Simulation summary

At the HSE06 level, the Be-Zn pair (Be(Ga)–Zn(Ga)) in GaN (charge -1, spin 1/2, about C1 symmetry, nucleus: Be with 4 N at 1.80 to 1.83 Å, part of the defect, 1.81 Å from the atom with the most spin) shows a ⁹Be hyperfine tensor principal value of least absolute size of 1.99 MHz, a middle in absolute value of the three ⁹Be principal hyperfine couplings of 4.65 MHz and a ⁹Be hyperfine tensor principal value of greatest absolute size of 5.22 MHz. At the HSE06 level, the Be-Be pair (Be(Al)–Be(Al)) in AlN (charge -1, spin 1/2, about Cs symmetry, nucleus: Be with 4 N at 1.77 to 1.84 Å, part of the defect, 1.77 Å from the atom with the most spin) shows a ⁹Be hyperfine tensor principal value of least absolute size of 2.20 MHz, a middle in absolute value of the three ⁹Be principal hyperfine couplings of 5.01 MHz and a ⁹Be hyperfine tensor principal value of greatest absolute size of 5.63 MHz.